According to r²SCAN+D3(BJ)-ATM, LaRu2GeP [I4mm] (-1% biaxial strain in the (001) plane) has a volume of 17.6 Å³ per atom.
At the r²SCAN+SOC level, CdZnSi2P4 [I-4] shows a volume of 20.1 Å³ per atom.
According to BEEF-vdW, BaSrCu2S2F2 [P4mm] has a volume of 18.7 Å³ per atom.
According to r²SCAN+SOC, Cs2ZnF5 [P4/mmm] (-2% biaxial strain in the (001) plane) has a volume of 20.8 Å³ per atom.